Simulation summary

r²SCAN+SOC predicts that a neutral Ti vacancy in TiIr2Cu (space group P4/mmm) (32-atom cell, from the pure elements) has a defect formation energy of 4.6 eV.